First-principles data

With r2SCAN meta-GGA, we obtain for NbZrTi2Si4 [Pmmm] a density of states within about 0.2 eV of the Fermi level of 0.488 states/eV per atom.